[DFT (PBEsol)] Ni₅Mn(101̄0) slab (space group P6̄2m, #189), 14.8-Å-thick slab: net magnetization = 1.0 μB per atom
[DFT (LDA)] Nb2VSe4 (space group C2/m), (010) surface, 3.4 Å film (remark: not the ground state): net magnetization = 0.4 μB per atom
[TASK] MoO₂(311) slab (space group Fm3̄m, #225), 8.9-Å-thick slab: net magnetization = 0.7 μB per atom
[DFT (PBEsol)] GdNi4Ge (space group Cmmm): net magnetization = 1.2 μB per atom
[r²SCAN+D3(BJ)] VWMoSe₆ (space group Cm, #8): net magnetization = 0.1 μB per atom
[DFT (LDA)] MnFe2Pt8 (space group C2/m): net magnetization = 1.1 μB per atom
[DFT (LDA)] CdMn2Br6 (space group P-31m): net magnetization = 1.1 μB per atom
[DFT (PBEsol)] MnMg₂I₃Br₃ (space group P1, #1): net magnetization = 0.6 μB per atom